[PW91] Al₂B₂N₃Sb [P3m1], at 20 GPa: density of states within about 0.2 eV of the Fermi energy = 0.146 states/eV per atom
[vdW-DF-cx] Ga₃Ir₂La₂Sb₃ [Cm]: density of states within about 0.2 eV of the Fermi energy = 0.358 states/eV per atom